melt-quenched amorphous InGaZnO4 (quench rate 270 K/ps), Ga atom (bonded to 4 O; 3.42 Å from the defect) at interstitial H (charge +1; as a hydroxyl; nearest metals Zn at 2.6 Å, In at 2.6 Å, In at 2.7 Å, Ga at 3.4 Å and Ga at 3.4 Å) by DFT (r2SCAN) (remark: such values missed their lab check; a learned potential made the glass) => ⁷¹Ga C_Q -19.8 MHz, EFG tensor asymmetry 0.37